Computed values

According to DFT-LDA, K3NaAg2SbBi [Pm] (Pm order with 52% unlike pairs) (remark: doubtful: it includes the strain energy of another functional's geometry) has a relative energy vs. the Pm ordering with 48% heteroatomic pairs of 2.102 meV/atom.